First-principles data

When monoclinic Ni3Bi2S2 [C2/m] is calculated with G0W0@r²SCAN, the hot-electron lifetime at 2 eV (G0W0) is 5.5 fs, the electron λ_inel (2 eV, G₀W₀) is 1.8 nm, the electron λ_inel (5 eV, G₀W₀) is 1.96 nm, the hot-hole lifetime at 2 eV (G0W0) is 7.0 fs and the hot-hole inelastic mean free path λ_h at 2 eV from one-shot GW is 0.5 nm.

When hexagonal Ti2InC [P6_3/mmc] is calculated with G0W0@r²SCAN, the hot-electron lifetime at 2 eV (G0W0) is 6.4 fs, the electron λ_inel (2 eV, G₀W₀) is 1.9 nm, the electron λ_inel (5 eV, G₀W₀) is 0.5 nm, the hot-hole lifetime at 2 eV (G0W0) is 6.9 fs and the hot-hole inelastic mean free path λ_h at 2 eV from one-shot GW is 3.2 nm.

We ran G0W0@r²SCAN on rhombohedral Pt3Au [R-3m] and found that its hot-electron lifetime at 2 eV (G0W0) is 6.2 fs, its electron λ_inel (2 eV, G₀W₀) is 8.5 nm, its electron λ_inel (5 eV, G₀W₀) is 2.67 nm, its hot-hole lifetime at 2 eV (G0W0) is 2.5 fs and its hot-hole inelastic mean free path λ_h at 2 eV from one-shot GW is 1.1 nm.

We ran G0W0@r²SCAN on YAg4Zn2 [I4/mmm] (start: r²SCAN) and found that its hot-electron lifetime at 2 eV (G0W0) is 5.9 fs, its electron λ_inel (2 eV, G₀W₀) is 2.4 nm, its hot-hole lifetime at 2 eV (G0W0) is 6.3 fs, its hot-hole inelastic mean free path λ_h at 2 eV from one-shot GW is 5.9 nm and its electron λ_inel (5 eV, G₀W₀) is 1.2 nm.

We ran G0W0@r²SCAN on Ca3Au [Pnma] and found that its hot-electron lifetime at 2 eV (G0W0) is 3.4 fs, its electron λ_inel (2 eV, G₀W₀) is 0.5 nm, its electron λ_inel (5 eV, G₀W₀) is 0.1 nm, its hot-hole lifetime at 2 eV (G0W0) is 1.9 fs and its hot-hole inelastic mean free path λ_h at 2 eV from one-shot GW is 0.6 nm.

We ran G0W0@r²SCAN on FeB-type YPt and found that its hot-electron lifetime at 2 eV (G0W0) is 6.4 fs, its electron λ_inel (2 eV, G₀W₀) is 1.8 nm, its electron λ_inel (5 eV, G₀W₀) is 0.5 nm, its hot-hole lifetime at 2 eV (G0W0) is 10.0 fs and its hot-hole inelastic mean free path λ_h at 2 eV from one-shot GW is 1.7 nm.

When Mo5Ge3 [I4/mcm] is calculated with G0W0@r²SCAN, the hot-electron lifetime at 2 eV (G0W0) is 5.3 fs, the electron λ_inel (2 eV, G₀W₀) is 1.2 nm, the electron λ_inel (5 eV, G₀W₀) is 0.6 nm, the hot-hole lifetime at 2 eV (G0W0) is 7.7 fs and the hot-hole inelastic mean free path λ_h at 2 eV from one-shot GW is 1.7 nm.

We ran G0W0@r²SCAN on monoclinic MgAg3Sn [P2_1/m] (start: r²SCAN) and found that its hot-electron lifetime at 2 eV (G0W0) is 15.7 fs, its electron λ_inel (2 eV, G₀W₀) is 13.2 nm, its hot-hole lifetime at 2 eV (G0W0) is 10.9 fs, its hot-hole inelastic mean free path λ_h at 2 eV from one-shot GW is 9.0 nm and its electron λ_inel (5 eV, G₀W₀) is 2.84 nm.

We ran G0W0@r²SCAN on SrPd [Cmcm] and found that its hot-electron lifetime at 2 eV (G0W0) is 5.7 fs, its electron λ_inel (2 eV, G₀W₀) is 2.2 nm, its electron λ_inel (5 eV, G₀W₀) is 0.7 nm, its hot-hole lifetime at 2 eV (G0W0) is 5.9 fs and its hot-hole inelastic mean free path λ_h at 2 eV from one-shot GW is 0.8 nm.

We ran G0W0@r²SCAN on hexagonal YHf3N4 [P6_3/mmc] and found that its hot-electron lifetime at 2 eV (G0W0) is 6.6 fs, its electron λ_inel (2 eV, G₀W₀) is 4.1 nm, its electron λ_inel (5 eV, G₀W₀) is 0.8 nm, its hot-hole lifetime at 2 eV (G0W0) is 4.5 fs and its hot-hole inelastic mean free path λ_h at 2 eV from one-shot GW is 3.22 nm.

When monoclinic Hf5N2 [C2/c] is calculated with G0W0@r²SCAN, the hot-electron lifetime at 2 eV (G0W0) is 4.7 fs, the electron λ_inel (2 eV, G₀W₀) is 1.1 nm, the electron λ_inel (5 eV, G₀W₀) is 0.4 nm, the hot-hole lifetime at 2 eV (G0W0) is 2.8 fs and the hot-hole inelastic mean free path λ_h at 2 eV from one-shot GW is 0.62 nm.

When W2B [I4/mcm] is calculated with G0W0@r²SCAN, the hot-electron lifetime at 2 eV (G0W0) is 9.3 fs, the electron λ_inel (2 eV, G₀W₀) is 5.4 nm, the electron λ_inel (5 eV, G₀W₀) is 0.9 nm, the hot-hole lifetime at 2 eV (G0W0) is 9.4 fs and the hot-hole inelastic mean free path λ_h at 2 eV from one-shot GW is 4.2 nm.

When rhombohedral Mg2B [R-3m] is calculated with G0W0@r²SCAN, the hot-electron lifetime at 2 eV (G0W0) is 8.0 fs, the electron λ_inel (2 eV, G₀W₀) is 8.6 nm, the electron λ_inel (5 eV, G₀W₀) is 1.9 nm, the hot-hole lifetime at 2 eV (G0W0) is 5.5 fs and the hot-hole inelastic mean free path λ_h at 2 eV from one-shot GW is 5.2 nm.

When Nb2MoRu [Fm-3m] is calculated with G0W0@r²SCAN, the hot-electron lifetime at 2 eV (G0W0) is 12.3 fs, the electron λ_inel (2 eV, G₀W₀) is 5.8 nm, the electron λ_inel (5 eV, G₀W₀) is 1.2 nm, the hot-hole lifetime at 2 eV (G0W0) is 13.9 fs and the hot-hole inelastic mean free path λ_h at 2 eV from one-shot GW is 5.9 nm.

When monoclinic Sc2GaSi [P2_1/m] is calculated with G0W0@r²SCAN, the hot-electron lifetime at 2 eV (G0W0) is 4.5 fs, the electron λ_inel (2 eV, G₀W₀) is 1.5 nm, the electron λ_inel (5 eV, G₀W₀) is 0.4 nm, the hot-hole lifetime at 2 eV (G0W0) is 4.5 fs and the hot-hole inelastic mean free path λ_h at 2 eV from one-shot GW is 1.5 nm.

When KTa2Se4 [Pm] is calculated with G0W0@r²SCAN, the hot-electron lifetime at 2 eV (G0W0) is 3.1 fs, the electron λ_inel (2 eV, G₀W₀) is 1.0 nm, the electron λ_inel (5 eV, G₀W₀) is 0.7 nm, the hot-hole lifetime at 2 eV (G0W0) is 3.8 fs and the hot-hole inelastic mean free path λ_h at 2 eV from one-shot GW is 1.14 nm.